First-principles data

Calculations on BHCl adsorbed on Ru(0001) with rev-vdW-DF2 yield a shortest bond from adsorbate B to surface Ru of 2.09 Å, a shortest bond from adsorbate H to surface Ru of 1.76 Å, a shortest bond from adsorbate Cl to surface Ru of 2.60 Å, a B-H bond length within the adsorbate of 1.37 Å and a B-Cl bond length within the adsorbate of 1.83 Å.